1. La₂InGe (P2₁/m): DFT-r2SCAN mean atomic volume 30.0 A^3/atom
2. Ba₂FeRhO₆ (Fm-3m): r2SCAN+U saturation magnetization 0.63 T, spin polarization of the density of states at the Fermi level -100 %
3. C₇H₁₁NO₈Sr (P-1): r2SCAN+rVV10 convex hull distance ΔE_hull 113 meV/atom, atomization energy per atom 4.84 eV per atom, calculated density 2.12 g/cm³
4. Ca₈AgIn₂ (C2/m): DFT-r2SCAN mean atomic volume 33.0 A^3/atom
5. C14 Laves phase Li₂Ca (P6₃/mmc): DFT-r2SCAN avg. Bader charge (Ca) -0.60 e
6. Cs₂CaH₄ (I4/mmm): DFT-r2SCAN bandgap pressure coefficient αP -40.9 meV/GPa, computed volumetric deformation potential of the energy gap 0.67 eV, computed rate of change of the minimum vertical gap with the natural logarithm of volume 0.56 eV, hydrostatic bulk modulus 16.4 GPa
7. Y₃NiSn₂ (Pnma), 119Sn Mössbauer spectrum: DFT-r2SCAN mean isomer shift δ with respect to CaSnO₃ or SnO₂ 1.73 mm/s
8. Sr₂YNbO₆ (C2/m): DFT-r2SCAN shortest Nb–O bond length 2.00 Å, shortest Y–O bond length 2.23 Å, shortest Sr–O bond length 2.50 Å
9. Al₃(PO₄)₂F₃·7H₂O (P-1): r2SCAN+rVV10 stiffness matrix element C44 37.7 GPa, stiffness matrix element C55 46.1 GPa, stiffness matrix element C66 21.7 GPa, stiffness matrix element C14 1.7 GPa, stiffness matrix element C15 -3.4 GPa, stiffness matrix element C16 1.3 GPa
10. FeWO4Cl (P4/nmm): r2SCAN+U+rVV10 avg. Bader charge (Fe) 1.96 e, avg. Bader charge (W) 3.08 e, avg. Bader charge (O) -1.10 e, avg. Bader charge (Cl) -0.64 e
11. FeZrI₆ (P-31m): r2SCAN+U+rVV10 shifted to the HSE06 gap no(589 nm) 2.52, refractive index at 589 nm for light polarized along c 2.76
12. Ra₂VBr₆ (P2₁/c): r2SCAN+U+rVV10 shifted to the HSE06 gap refractive index at 589 nm for light polarized at 22° to a 1.89, index of refraction for b-polarized light (589 nm) 1.90, refractive index at 589 nm at 55° to the c axis 1.91